compound & space group & method & remark & result \\
\hline
(11-25) twin interface in TaN (WC type) & - & r2SCAN & - & shortest N-N distance 2.52 Å; shortest N-Ta distance 1.98 Å; shortest Ta-Ta distance 2.76 Å \\
Σ3 (112)[1-10] symmetric tilt grain boundary in rock-salt ZrN & - & r2SCAN & - & shortest N-N distance 2.61 Å; shortest N-Zr distance 2.15 Å; shortest Zr-Zr distance 2.74 Å \\
Σ25 (534)[11-2] symmetric tilt grain boundary in rock-salt TiN & - & r2SCAN & - & shortest N-N distance 2.37 Å; shortest N-Ti distance 1.97 Å; shortest Ti-Ti distance 2.47 Å \\
rock salt scandium mononitride & - & rev-vdW-DF2 & - & shortest N-N distance 3.175 Å; shortest N-Sc distance 2.245 Å; shortest Sc-Sc distance 3.175 Å \\
Pd$_2$N & Pnnm & rev-vdW-DF2 & has imaginary modes & shortest N-N distance 2.888 Å; shortest N-Pd distance 2.025 Å; shortest Pd-Pd distance 2.888 Å \\